Q: What does harmonic transition-state theory on r2SCAN+rVV10//rev-vdW-DF2 give for the loss of one H atom from adsorbed HCOOH to the Mo(321) surface, leaving COOH* and H*, at a CO precoverage of 9.0 per nm² (1.11 nm² cell) (remark: the same calculation in rev-vdW-DF2 missed its lab check on clean surfaces' barriers; the layer rearranges into a higher form than its reference, and a lower one may exist; the layer has a lower arrangement that the search missed; the search may have missed a lower arrangement of the layer)?
A: The log10 of the backward rate constant in site⁻¹ s⁻¹ at 300 °C and unit coverages is 5.1.

Q: What does DFT-HSE06 give for a Zn-for-Si substitution (Zn_Si) in 3C-carborundum (F4̄3m) (3C polytype, charge +1, spin 3/2, about Td symmetry, nucleus: Si with 4 C at 1.88 to 1.89 Å, 3.59 Å from the atom with the most spin, mean of 6 alike) (remark: the isotropic part lacks core polarization)?
A: The ²⁹Si A-tensor principal component of least magnitude is 0.37 MHz, the ²⁹Si A-tensor principal component of second-largest magnitude is 0.68 MHz and the ²⁹Si A-tensor eigenvalue of greatest magnitude is 0.77 MHz.

Q: What does G0W0@ωB97X-D3(BJ)//ωB97X-D3(BJ) give for gaseous RhCl(CO)2 (name: dicarbonylchlororhodium) (remark: not checked against measurements)?
A: The IE of occupied level 7, numbered from the top with degenerate levels merged is 12.5 eV, the IE of occupied level 8, numbered from the top with degenerate levels merged is 16.8 eV, the IE of occupied level 9, numbered from the top with degenerate levels merged is 17.0 eV, the IE of occupied level 10, numbered from the top with degenerate levels merged is 17.1 eV, the IE of occupied level 11, numbered from the top with degenerate levels merged is 17.5 eV and the IE of occupied level 12, numbered from the top with degenerate levels merged is 20.0 eV.

Task: estimate the BEEF-vdW on rev-vdW-DF2 geometries result for an ordered monolayer of the thiol C11H24S (R-SH → RS* + H*, R = undecyl, H* on a surface anion) on uncoated rutile-phase SnO₂(110) (4.66 molecules per nm², 2 per cell) (remark: not checked against measurements; sensitive to the slab's thickness).
Answer: per-molecule reaction energy ΔE_r (from the uncoated surface and gaseous reactant, ΔE_r < 0 favorable) -1.43 eV

Q: What does DFT-r2SCAN give for a Ga atom (neighbours O at 1.84, 1.85 and 1.85 Å; H at 1.67 Å; nearest metal Zn at 2.86 Å; 1.67 Å from the defect) at an O vacancy holding one H (charge 0; as H on metal; the missing O was bonded to 2 Ga and 1 Zn; nearest metals Ga at 2.1 Å, Ga at 2.5 Å, Zn at 2.7 Å, Ga at 3.4 Å and In at 3.4 Å) in low-density a-InGaZnO₄ (ρ = 5.24 g/cm³) (remark: a learned potential made the glass; this form is never the stable one in HSE06)?
A: The integrated s spin density within the atom's PAW sphere is 0.016 electrons, the p-electron spin moment of the atom within its PAW sphere is 0.022 electrons and the atomic d spin population ρ_d within the PAW radius is 0.004 electrons.

Task: estimate the LAK on r2SCAN geometries result for a Ga atom (bonded to 4 O; 2.60 Å from the defect) at interstitial H (charge +1; as a hydroxyl; nearest metals Ga at 2.3 Å, In at 2.5 Å, In at 2.5 Å, Ga at 2.6 Å and Ga at 2.8 Å) in amorphous indium gallium zinc oxide with an atomic ratio of In:Ga:Zn = 1:4:1 (remark: such values missed their lab check; a learned potential made the glass).
Answer: quadrupole interaction constant C_Q of the ⁷¹Ga nucleus -8.4 MHz

Task: estimate the DFT-r2SCAN result for a Zn atom (with a share of the trapped electrons; neighbours O at 2.01, 2.02, 2.10 and 2.45 Å; nearest metal Zn at 2.61 Å; 1.61 Å from the defect) at an O vacancy (charge 0; the missing O was bonded to 4 Zn; nearest metals Zn at 1.5 Å, Zn at 1.6 Å, Zn at 1.9 Å, Zn at 2.2 Å and Zn at 3.1 Å) in amorphous GaZnO_x (Ga/Zn = 1/2) (remark: not checked against measurements; a learned potential made the glass; with the core hole its sign may differ).
Answer: Zn 1s binding energy shift without final-state effects, relative to the Zn average in the defect-free film 0.90 eV and Zn 1s BE shift (initial state only, same atom, defective minus pristine) 1.13 eV

Task: estimate the RPBE//rev-vdW-DF2 result for the surface reaction CH₃CH₂I_ads → CH₂CH₂I_ads + H_ads on Rh(111) with 5.0 × 10¹⁴ cm⁻² of preadsorbed I (1.01 nm² cell) (remark: the reactant is unbound in this method, so this means little).
Answer: intrinsic activation energy of the surface step, from the adsorbed reactant 1.69 eV

Task: estimate the DFT-r2SCAN result for Bi on Si's site next to Te on Si's site in diamond cubic Si (Fd-3m) (net spin 0 μB at charge +3 and 1 μB at charge +2) (remark: one charge is never the lowest (negative U); the pair isn't bound at some charges; one charge would lose its carrier to a band; this method missed its lab check).
Answer: charge-state transition level (3+/2+) referenced to the VBM -0.10 eV and charge-state transition level (3+/2+) under the CBM 0.88 eV

Task: estimate the DD-PBE0 on HSE06 geometries result for Cd on Ga's site in wurtzite GaN (P63mc) (charge 0, spin 1/2, about Cs symmetry, nucleus: Ga with 4 N at 1.94 to 1.95 Å, 1.95 Å from the atom with the most spin) (remark: the isotropic part lacks core polarization).
Answer: isotropic hf interaction constant a of ⁶⁹Ga -78.6 MHz and ⁶⁹Ga anisotropic hyperfine parameter b (A∥ = a + 2b) 1.67 MHz

Q: What does optB88-vdW//rev-vdW-DF2 give for Ru(CH₂CHCHCH₂)(CO)₃(a) → Ru(CH₂CHCHCH₂)(CO)₂(a) + CO(a) on Ru(0001) precovered with 7.5 × 10¹⁴ NH/cm² (1.59 nm² cell) (remark: the same calculation in rev-vdW-DF2 missed its lab check on clean surfaces' barriers; a ligand is bound by another atom than usual; the layer has a lower arrangement that the search missed)?
A: The intrinsic activation energy of the surface step, from the adsorbed reactant is 0.12 eV.

Task: estimate the r2SCAN-D4//ωB97X-D3(BJ) result for the gas-phase protolysis RhHF5 + H2 → RhH2F4 + HF (remark: the same calculation in ωB97M-V missed its lab check on transition metals' reaction enthalpies; a species has a lower, rearranged form; a species is a high-lying quartet, not what would really form).
Answer: heat of reaction ΔH at 298 K -3.3 kJ mol⁻¹

Task: estimate the LC-ωPBE-D3(BJ)/SMD//B3LYP-D4 result for the wet-etch step in which H₃PO₄ in water breaks the W-O bond of the WO₃ cluster model WO₂(OH)-OWO₂OH (2 further explicit waters, etchant at 1 mol/L, an alternative to the lowest path found, a path on which the metal first binds the new group) (remark: this method missed its lab check; rough, as a constrained structure stands in for a saddle; the metal has fewer neighbors than in many solids, so may react far more easily than its film; the metal may hold too few waters; ωB97M-V's barriers on metals are below measured ones; forms with a further bridge, which can be much lower, were left out).
Answer: effective activation Gibbs energy at 25 °C (maximum rise above the lowest preceding minimum, reactants included) 42.2 kJ mol⁻¹

Task: estimate the DFT-r2SCAN result for a Ta atom (bonded to 5 C at 2.15 to 2.29 Å; 2.4 Å from the defect's centre; 4.4 Å into the electrode from the electrode's outer plane) at a C vacancy (4.4 Å into the electrode from the electrode's outer plane) in a stack of monoclinic HfO2(001) between TaC(001) electrodes (remark: one small model of the interface; the stack has a lower, rebuilt form).
Answer: ground-state Bader charge of Ta 1.71 e

Task: estimate the r2SCAN+rVV10 result for initially unpassivated tungsten (110) surface with nitrogen adsorbed to an areal density of 4.7 atoms/nm² (0.85 nm² cell) (remark: from a provisional projection).
Answer: baseline mean ICOHP per surviving W–W back bond, prior to modification, surface W that goes on to bond 1 added N -2.60 eV and avg. ICOHP (W–W back bonds, intact), after modification, surface W bound to 1 added N -2.33 eV

Task: estimate the HISS result for an Au-for-In substitution (Au_In) in bixbyite indium sesquioxide (Ia3̄) (on the In site with 6 O neighbours at a mean 2.18 Å, net spin 1 μB at charge +1 and 0 μB at charge 0, in a metastable form at charge 0) (remark: one charge is never the lowest (negative U); the host also self-traps holes; such values missed their lab check).
Answer: vertical emission energy for radiative capture of a hole by the defect in charge state 0 0.64 eV and vertical photoionization energy for hole emission from charge state +1 3.26 eV

Task: estimate the HSE06 on r2SCAN geometries result for the selenium recoil atom in WSe₂ (tungsten(IV) selenide) (2H polytype, bonded to 3 W, 150-atom cell at 0 K, at r2SCAN+rVV10's lattice, kicked along [0.7 0.3 -1 0.48], 31° from pointing at a bonded neighbour, on a line that passes 0.9 Å from the Se atom 4.6 Å ahead, one trajectory after a recoil of 67.5 eV) (remark: not checked against measurements).
Answer: highest potential energy of any trajectory frame, referenced to the ideal crystal 53.42 eV

Q: What does DFT-r2SCAN give for the Co_Al substitution at the CSL Σ3 (112)[11̄0] symmetric tilt boundary in Al₃Sc with the L1_2 structure (one solute atom per 1.64 nm²) (remark: not checked against measurements)?
A: The impurity segregation energy at the most favourable site with respect to a substitutional lattice site in bulk Al₃Sc (negative = exothermic) is -0.21 eV.

Q: What does DFT-r2SCAN give for the Zr-Si pair (Zr_Hf–Si_Hf) in baddeleyite-type hafnium dioxide (charge 0, atom: O with 1 Si at 1.70 Å, 1 Zr at 2.37 Å and 2 Hf at 2.43 to 2.77 Å, 1.7 Å from the defect)?
A: The ground-state Bader charge of O is -1.51 e and the Δq_Bader(O) relative to the pristine bulk is -0.16 e.

Q: What does RPBE on rescaled r2SCAN geometries give for Ar trapped at a vacancy of N in HfN (Fm-3m) (Ar next to 6 Hf and 12 N) (remark: not checked against measurements; the small cell strains the interstitial, raising its energy)?
A: The binding energy of interstitial argon to the vacancy excluding ZPE (positive for attraction) is 3.49 eV and the zero-point-corrected vacancy binding energy E_bind of interstitial Ar (ZPE from r2SCAN, positive when binding is favorable) is 3.51 eV.

Task: estimate the PBE0-D3(BJ)/SMD//B3LYP-D4 result for the aqueous cleavage of the Si-Ge bond of SiH(GeH3)2-GeH3 (a cluster model of SiGe) by acid hydrolysis with H3O⁺ (3 further explicit waters, etchant at 1 mol/L, direct path with no adduct) (remark: this method missed its lab check; probably too high, as the hydronium must stay beside the bond; ωB97M-V's barriers for Ge and SiGe are far above those from measured etch rates).
Answer: effective activation Gibbs energy at 25 °C (maximum rise above the lowest preceding minimum, reactants included) 170.7 kJ mol⁻¹ and log10 of the reaction rate per bond in 1/s from the Eyring equation at 25 °C with 1 M etchant -17.1

Q: What does r2SCAN+rVV10 give for a loss peak (mostly the O-H stretch of weakly hydrogen-bonded OH bonded to Si) in the infrared difference spectrum (after less before, reacting groups only, field normal to the surface, 20 cm-1 line width) of the step In-O-H* + HfCl4 → In-O-HfCl3* + HCl (earlier: InMe3 binds at O-H and loses Me as CH4, then H2O replaces the grafted group's Me with OH, releasing CH4 (twice)) on OH-terminated α-cristobalite SiO₂(101) with 4.9 single Si-OH groups per nm² (1.6 nm² cell) (remark: such values missed their lab check in r2SCAN+rVV10; the product may have lower forms)?
A: The wave number (harmonic) is 3715 cm-1.

Q: What does r2SCAN on HSE06 geometries give for the Ti-Ca pair (Ti_Ga–Ca_Ga) in β-gallia (C2/m) (charge +1, spin 1/2, on the Ga site with 6 O at a mean 2.00 Å and the Ga site with 6 O at a mean 2.00 Å, about C1 symmetry, nucleus: O with 3 Ga at 1.84 to 1.97 Å, 2.79 Å from the atom with the most spin) (remark: in a test radical the isotropic part was over 25% off the all-electron value)?
A: The ¹⁷O isotropic hyperfine coupling constant is -19.0 MHz and the uniaxial hyperfine constant b of the oxygen-17 nucleus (A∥ = a + 2b) is -16.9 MHz.

Q: What does r2SCAN ΔSCF on r2SCAN+rVV10 geometries give for a C atom (bonded to 3 H and Pt, and to Ta of the surface) of intact adsorbed Pt(MeCp)Me3 on bare cubic TaN(100), distorted (coverage 0.65 per nm²) (remark: not checked against measurements; the thin slab distorts; the surface is metastable, as it has a lower form; partly dissociated, with a bond stretched by over 18%; the slab is probably too thin, so it may be 0.4 eV off)?
A: The C 1s BE shift (adsorbate-free surface WF added, ref. C bonded to 3 H and Pt in MeCpPtMe3 gas) is -1.94 eV, the initial-state part of the C 1s shift (relative to C bonded to 3 H and Pt in gaseous Pt(MeCp)Me3, after adding the adsorbate-free surface's work function) is 0.05 eV and the final-state (screening) part of the C 1s shift (relative to C bonded to 3 H and Pt in gaseous Pt(MeCp)Me3, after adding the adsorbate-free surface's work function) is -1.99 eV.